Computed values

formula & system & functional & total magnetic moment per cell [Bohr magnetons] & maximum atom-resolved spin moment [Bohr magnetons] \\
\hline
chalcopyrite AgGaS2 & Ru atom occupying a Ga lattice site, on 1 of 10 sublattice sites & DFT (LDA) & 1 & 0.596 \\
cinnabar HgTe & Co atom occupying a Hg lattice site, x_Co = 8.33% & DFT (r2SCAN) & 3 & 2.363 \\